Calculated properties

Within transition-state theory on r²SCAN+rVV10 (no better than guessing on published processes), the initial uptake of B2H6 with no inhibitor on bare Si0.5Ge0.5(100), with buckled dimers (p(2×2)) versus amorphous SiO2 with 4.1 OH per nm² (precursor at 10 Pa) (remark: this method missed its lab check on sticking probabilities; first steps on ideal surfaces, not a film's selectivity; one patch of a glass that a learned potential made; the limits are for a further step that takes 1 s or no time; the slab has a lower form; this approach missed its lab check on selectivity; uptake on bare SiGe may be too low) is found to have a lower bound of the base-10 logarithm of the relative uptake rate on bare SiGe versus SiO$_2$ at 400 °C of 2.3, a lower bound of the base-10 logarithm of the relative uptake rate on bare SiGe versus SiO$_2$ at 500 °C of 0.4, a lower bound of the base-10 logarithm of the relative uptake rate on bare SiGe versus SiO$_2$ at 600 °C of -1.1, an upper bound on log10 of the uptake rate ratio of bare SiGe to SiO$_2$ at 400 °C of 6.0, an upper bound on log10 of the uptake rate ratio of bare SiGe to SiO$_2$ at 500 °C of 5.2 and an upper bound on log10 of the uptake rate ratio of bare SiGe to SiO$_2$ at 600 °C of 4.6.